Simulation summary

When the surface reaction HCHO_ads → CH2_ads + O_ads on Mo(110) with 1.8 × 10¹⁴ cm⁻² of preadsorbed CH2CHCHCH2 (simulation cell of 1.12 nm² in the surface plane) is calculated with harmonic transition-state theory on r2SCAN+rVV10//rev-vdW-DF2 (remark: the same calculation in rev-vdW-DF2 missed its lab check on clean surfaces' barriers; the layer has a lower arrangement that the search missed; any barrier to entering the layer is left out), the log10 of the reactive sticking coefficient at 300 °C, neglecting site blocking by the layer is 0.0.

When Ru(dmbd)(CO)3(ads) → Ru(CO)3(ads) + dmbd(ads) on Ru(10-15) bearing 5.9 CO per square nanometre (1.69 nm² cell, dmbd: 2,3-dimethylbutadiene) is calculated with harmonic transition-state theory on RPBE//rev-vdW-DF2 (remark: any barrier to entering the layer is left out; no saddle was found on the path; may be too fast, as any rise to the separated fragments isn't counted), the log10 of the reactive sticking coefficient at 300 °C, neglecting site blocking by the layer is -9.8.

When H abstraction from N2H4* forming NH2NH* and H* on Rh(211) functionalized with 1.7 acac per nm² (1.78 nm² cell, acac: acetylacetonate) is calculated with harmonic transition-state theory on optB88-vdW//rev-vdW-DF2 (remark: the same calculation in rev-vdW-DF2 missed its lab check on clean surfaces' barriers; any barrier to entering the layer is left out), the log10 of the reactive sticking coefficient at 300 °C, neglecting site blocking by the layer is 0.0.

We ran harmonic transition-state theory on r2SCAN+rVV10//rev-vdW-DF2 on the reaction Si2Cl6* → SiCl2SiCl3* + Cl* on Si-terminated C54-TiSi2(111) precovered with 8.8 Cl per nm² (1.36 nm² cell) (remark: the same calculation in rev-vdW-DF2 missed its lab check on clean surfaces' barriers; the layer has a lower arrangement that the search missed; the surface itself rearranges; counts from the reactant's rearranged layer; the search may have missed a lower arrangement of the layer; may include a further rebuilding of the surface; may be too fast, as any rise to the separated fragments isn't counted) and found that its log10 of the reactive sticking coefficient at 300 °C, neglecting site blocking by the layer is -19.7.

When the reaction Ir(CH2CHCHCH2)(Cp)* → Ir(CH2CHCHCH2)* + (Cp)* on Ir(111) precovered with 5.6 CO per nm² (simulation cell of 1.61 nm² in the surface plane) is calculated with harmonic transition-state theory on rev-vdW-DF2 (remark: this method missed its lab check on clean surfaces' barriers; any barrier to entering the layer is left out; the saddle is mainly another motion than the bond's breaking; may be too fast, as any rise to the separated fragments isn't counted), the log10 of the reactive sticking coefficient at 300 °C, neglecting site blocking by the layer is -5.1.

We ran harmonic transition-state theory on RPBE//rev-vdW-DF2 on SiH4* dissociation into SiH3* and H* on the Si-terminated (112) surface of tetragonal MoSi2 with 4.8 preadsorbed Cl atoms per nm² (simulation cell of 1.24 nm² in the surface plane) (remark: the saddle has no imaginary mode on a rigid slab; any barrier to entering the layer is left out) and found that its log10 of the reactive sticking coefficient at 300 °C, neglecting site blocking by the layer is -11.4.